{"formula": "TlAgBiBr6", "sg": "P-31c", "xc": "r²SCAN+rVV10", "reflectivity for light of wavelength 450 nm [%]": 18, "reflectivity for light of wavelength 550 nm [%]": 16, "reflectivity for light of wavelength 633 nm [%]": 15, "reflectivity for light of wavelength 650 nm [%]": 14}
{"formula": "NiMn2Se4", "sg": "Fd-3m", "xc": "DFT-r2SCAN", "reflectivity for light of wavelength 450 nm [%]": 39, "reflectivity for light of wavelength 550 nm [%]": 38, "reflectivity for light of wavelength 633 nm [%]": 34, "reflectivity for light of wavelength 650 nm [%]": 34}